Simulation summary

Task: estimate the LAK on r2SCAN geometries result for a Ga atom (bonded to 4 O; 3.33 Å from the defect) at interstitial H (charge -1; as H on metal; nearest metals Ga at 1.5 Å, Ga at 1.9 Å, Ga at 2.9 Å, Ga at 3.2 Å and Ga at 3.3 Å) in Ga2O3 in the amorphous state (remark: such values missed their lab check; a learned potential made the glass; usually not the lowest form at this charge).
Answer: quadrupole coupling C_Q of ⁷¹Ga 25.9 MHz

Q: What does r2SCAN meta-GGA give for a Ga atom (bonded to 4 O at 1.80 to 1.90 Å) in amorphous In-Ga-Zn oxide (In:Ga:Zn = 1:2:1) (defect-free, quenched sample 4) (remark: such values missed their lab check; a learned potential made the glass; the sign means little, as η is near 1)?
A: The quadrupole coupling C_Q of ⁷¹Ga is -18.4 MHz and the field-gradient asymmetry η is 1.